{"formula": "SiO₂ (amorphous, surface OH: 4.1 nm⁻²)", "case": "band of the skeletal bend at N bonded to two C and Hf (mixed with the torsion of CH3 bonded to N; torsion of CH3 bonded to C; one mode per cell) at the reacting site before the step O-H* + O-Hf(NEtMe)3* → (O)2Hf(NEtMe)2* + HNEtMe (earlier: Hf(NEtMe)4 binds at O-H and loses NEtMe as HNEtMe), computational cell 1.5 nm² in area", "xc": "DFT-PBEsol", "remark": "such values missed their lab check in r2SCAN+rVV10; one small patch, and a learned potential made the glass; less sure, as it couples to atoms that were held", "harmonic frequency [cm-1]": 315}
{"formula": "amorphous InGaZnO4 of low density (4.75 g/cm³)", "case": "O atom (bonded to 2 In and 1 Ga; 3.01 Å from the defect) at an O vacancy (charge 0; the missing O was bonded to 2 In and 1 Ga; nearest metals Ga at 1.6 Å, In at 1.8 Å, In at 2.4 Å, Ga at 3.4 Å and In at 3.6 Å)", "xc": "DFT-r2SCAN", "remark": "not checked against measurements; a learned potential made the glass; with the core hole its sign may differ", "initial-state ΔBE(O 1s) vs. the O mean in the defect-free film [eV]": 0.28, "initial-state O 1s core-level binding energy shift relative to the same atom in the defect-free structure [eV]": 0.30}